At the vdW-DF-cx level, Ca2IrGaN (P4/mmm) shows a formation energy from the elements of -0.74 eV atom⁻¹.
At the PET-OMAD-S (machine-learned potential) level, Sc₂TiGeO₇ (Cm, No. 8) shows a bulk modulus B of 140 GPa.
At the r2SCAN level, InScAl₃Sb₅ (indium scandium aluminum antimonide) (Imm2, No. 44) shows a hole eff. mass (directional harmonic avg.) of 0.419 mₑ.
At the PET-OMat-S (machine-learned potential) level, Cu₆S₂Se (I4/mmm, No. 139) shows a volume of 15.1 A^3/atom.